First-principles data

Compound & Functional & Remark & Reaction threshold energy from thermochemistry at 0 K [eV] \\
\hline
dissociative electron ionisation of an isolated WO$_2$I$_2$ molecule into WOI$_2$⁺, atomic oxygen and 2 outgoing electrons & r2SCAN-D4//ωB97X-D3(BJ) & not checked against measurements & 15.29 \\
gas-phase dissociative ionization e⁻ + P(OMe) → P⁺ + OCH3 + 2 e⁻ & PBE0-D3(BJ)//ωB97X-D3(BJ) & not checked against measurements & 13.73 \\
the gas-phase dissociative ionization e⁻ + GeCl2(C2H4) → GeCl(C2H4) + Cl⁺ + 2 e⁻ & B2GP-PLYP-D3(BJ)//ωB97X-D3(BJ) & not checked against measurements & 16.53 \\
gas-phase dissociative electron attachment e⁻ + WCp2 → WCp + Cp⁻ & PBE0-D3(BJ)//ωB97X-D3(BJ) & not checked against measurements; a ground state's spin is unsure; a structure keeps a stray imaginary mode & 4.10 \\
appearance of Br⁺ from gaseous MnBr(CO)3 under electron impact (co-products: Mn(CO)3 + 2 e⁻) & B2GP-PLYP-D3(BJ)//ωB97X-D3(BJ) & not checked against measurements; spin-contaminated & 16.06 \\
the gas-phase dissociative ionization e⁻ + VCp2 → VCp⁺ + Cp + 2 e⁻ & B2GP-PLYP-D3(BJ)//ωB97X-D3(BJ) & not checked against measurements & 10.76 \\
gas-phase dissociative electron attachment e⁻ + GeMe2I2 → GeMe2I + I⁻ & B2GP-PLYP-D3(BJ)//ωB97X-D3(BJ) & not checked against measurements & 0.04 \\
gas-phase electron-impact dissociative ionization SiF$_3$Cl + e⁻ → Cl⁺ + SiF$_3$ + 2e⁻ & ωB97M-V//ωB97X-D3(BJ) & not checked against measurements & 18.09 \\
gas-phase dissociative ionization e⁻ + RhCp2 → RhCp⁺ + Cp + 2 e⁻ & B2GP-PLYP-D3(BJ)//ωB97X-D3(BJ) & not checked against measurements & 10.56 \\
the gas-phase dissociative electron attachment e⁻ + MoCpH(CO) → MoCp(CO)⁻ + H & ωB97M-V//ωB97X-D3(BJ) & not checked against measurements; a ground state's spin is unsure & 1.99 \\
the gas-phase dissociative ionization e⁻ + LaCl3(OH2) → LaCl2(OH2) + Cl⁺ + 2 e⁻ & PBE0-D3(BJ)//ωB97X-D3(BJ) & not checked against measurements & 18.42 \\
gas-phase dissociative ionization e⁻ + HfPh(OMe)3 → Hf(OMe)3⁺ + Ph + 2 e⁻ & ωB97M-V//ωB97X-D3(BJ) & not checked against measurements & 9.84 \\